Cr1 P8 Ti1 (space group C2, No. 5); vdW-DF2 (remark: doubtful: it includes the strain energy of another functional's geometry); formation energy -0.2 eV/atom
Co1 Ga8 Ni3 Y4 (space group Cm, No. 8); HSE06; formation energy -0.7 eV/atom
Ta4 W1 Zr3 (space group P4/mmm, No. 123); PET-OMAD-S (machine-learned potential); formation energy 0.1 eV/atom
Au2Sn3 (space group P63/mmc); PBEsol; formation energy -0.2 eV/atom
WC (space group P63/mmc); RPA@r2SCAN; formation energy 0.0 eV/atom [experimental value: WC (simple hexagonal metal sublattice, P-6m2): formation enthalpy = -41 kJ/mol, or -0.21 eV/atom (298 K)]
Sn3GePb10 (space group R3m); SCAN+rVV10; formation energy 0.1 eV/atom
Fe2 Ni1 Rh5 (space group I4/mmm, No. 139); PBEsol; formation energy 0.0 eV/atom
Mo1 Te8 Ti2 V1 (space group Pmm2, No. 25); r2SCAN+rVV10; formation energy -0.5 eV/atom